Ba<sub>2</sub>MnO<sub>3</sub> in C2/c, #15 was studied in r²SCAN, where its formation energy equals -2.6 eV/atom.
LaNiAs<sub>2</sub> in P4/nmm, #129 was studied in r²SCAN+rVV10, where its formation energy equals -1.0 eV/atom.